Calculated properties

Q: What does r2SCAN give for SrAl₇ (Fm3̄m, no. 225)?
A: The formation energy is 0.16 eV/atom.

Q: What does r2SCAN give for CsRb2ZnH5 (I4/mcm)?
A: The formation energy is -0.32 eV/atom.

Q: What does r2SCAN+U give for BeGaVO4 (Cmcm)?
A: The formation energy is -2.50 eV/atom.

Q: What does r2SCAN give for ZrGa2Ge (I4/mmm)?
A: The formation energy is -0.41 eV/atom.

Q: What does r2SCAN+rVV10 give for ordered Zr₀.₇₅Ti₀.₂₅Bi (Pmmn, no. 59)?
A: The formation energy is -0.37 eV/atom.

Task: estimate the r2SCAN result for CaLa₁₄Sc (P4/mmm, no. 123).
Answer: formation energy 0.01 eV/atom

Task: estimate the r2SCAN result for Hf₃SiC₂ (P6₃/mmc, no. 194).
Answer: formation energy -0.95 eV/atom

Q: What does r2SCAN+rVV10 give for marcasite-type platinum dibismuthide?
A: The formation energy is -0.27 eV/atom.

Task: estimate the r2SCAN+rVV10 result for C₈H₁₀N₂O₄ (P1̄, no. 2).
Answer: formation energy -0.42 eV/atom

Q: What does r2SCAN give for Li₂AgP₂O₇ (C2/c, no. 15)?
A: The formation energy is -2.10 eV/atom.

Task: estimate the r2SCAN result for Gd₃Ni₈Sn₄ (P6₃mc, no. 186).
Answer: formation energy -0.44 eV/atom

Task: estimate the r2SCAN result for Cs₂Cu(CO₃)₂ (Fdd2, no. 43).
Answer: formation energy -1.59 eV/atom

Task: estimate the r2SCAN result for TiVCr (Imma, no. 74).
Answer: formation energy 0.07 eV/atom

Q: What does r2SCAN give for La₄Rh₃Ge (Pmm2, no. 25)?
A: The formation energy is -0.80 eV/atom.

Task: estimate the r2SCAN+rVV10 result for Sr₃Sb₂ (tristrontium diantimonide) (I4̄2d, no. 122).
Answer: formation energy -1.24 eV/atom

Task: estimate the r2SCAN result for Sc₈GeAs₅ (I4̄, no. 82).
Answer: formation energy -1.28 eV/atom